bare cubic TaN(100), distorted, surface Ta atom (bonded to 5 N, and to Cl of the adsorbate; 0.7 Å below the adsorbate-free surface's top heavy atom) beside reacted MoOCl4 (split into Cl4Mo (on N and Ta) and O (on Ta)), coverage 0.65 per nm²; PBEsol ΔSCF on r2SCAN+rVV10 geometries (remark: its lab check passed, but had no case like this; the thin slab distorts; the surface is metastable, as it has a lower form; the slab is probably too thin, so it may be 0.4 eV off; its calibration, in a metal, may not carry over; other products may be lower); core-level Ta 4f7/2 binding energy (from the Fermi level, calibrated to one measured line): 23.83 eV
β-Si3N4(0001) with 6.0 OH and 6.0 NH per nm², Ta atom (bonded to 5 Cl, and to O of the surface) of intact adsorbed TaCl5, coverage 0.67 per nm²; PBEsol ΔSCF on r2SCAN+rVV10 geometries (remark: its lab check passed, but had no case like this; the surface is metastable, as it has a lower form; its calibration, in a metal, may not carry over; a bond of the surface opens; less sure, as electrons probably drifted into a level that the hole pulls down; less sure for a transition metal in a compound); core-level Ta 4f7/2 binding energy (from the vacuum level of the adsorbate-free surface, calibrated to one measured line): 31.66 eV
bare Ta(110) slab, surface Ta atom (bonded to H and 10 Ta, and to C and Al of the adsorbate; 0.1 Å above the adsorbate-free surface's top heavy atom; one of 2 alike) beside the adsorbed product of the step AlMe2* → AlMe* + Me* (earlier: AlMe3 monomer dissociates at its bond to Me), coverage 0.81 per nm²; r2SCAN ΔSCF on r2SCAN+rVV10 geometries (remark: its lab check passed, but had no case like this; the product may have lower forms); core-level Ta 4f7/2 binding energy (from the Fermi level, calibrated to one measured line): 21.92 eV; core-level Ta 4f7/2 binding-energy shift (relative to the substrate's own line): 0.36 eV; initial-state part of the Ta 4f7/2 shift (relative to the substrate's own line): 0.40 eV; final-state (screening) part of the Ta 4f7/2 shift (relative to the substrate's own line): -0.04 eV
(101)-oriented α-cristobalite SiO<sub>2</sub> with 4.9 × 10¹⁴ surface F atoms/cm², Ta atom (bonded to 5 Cl, and to F of the surface) of intact adsorbed TaCl5, coverage 0.61 per nm²; r2SCAN ΔSCF on r2SCAN+rVV10 geometries (remark: its lab check passed, but had no case like this; its calibration, in a metal, may not carry over; less sure for a transition metal in a compound); core-level Ta 4f7/2 binding energy (from the vacuum level of the adsorbate-free surface, calibrated to one measured line): 33.32 eV
Si(100)-2×1 surface saturated with H–Si–Si–NH<sub>2</sub> dimers, all oriented the same way within a row, Ta atom (bonded to 5 Cl, and to N of the surface) of intact adsorbed TaCl5, coverage 0.85 per nm²; r2SCAN ΔSCF on r2SCAN+rVV10 geometries (remark: its lab check passed, but had no case like this; its calibration, in a metal, may not carry over; less sure, as electrons probably drifted into a level that the hole pulls down; less sure for a transition metal in a compound); core-level Ta 4f7/2 binding energy (from the vacuum level of the adsorbate-free surface, calibrated to one measured line): 30.60 eV
bare Mo(110), Ta atom (bonded to 5 F, and to Mo of the surface) of intact adsorbed TaF5, coverage 0.89 per nm²; PBEsol ΔSCF on r2SCAN+rVV10 geometries (remark: its lab check passed, but had no case like this; partly dissociated, with a bond stretched by over 18%; its calibration, in a metal, may not carry over; less sure for a transition metal in a compound); core-level Ta 4f7/2 binding energy (from the Fermi level, calibrated to one measured line): 24.58 eV
bare Rh(111) slab, Ta atom (in Cl4Ta; bonded to 4 Cl, and to 3 Rh of the surface) of the adsorbed product of the step TaCl5 → TaCl4* + Cl*, coverage 1.01 per nm²; r2SCAN ΔSCF on r2SCAN+rVV10 geometries (remark: its lab check passed, but had no case like this; its calibration, in a metal, may not carry over; the product may have lower forms; less sure for a transition metal in a compound); core-level Ta 4f7/2 binding energy (from the Fermi level, calibrated to one measured line): 24.39 eV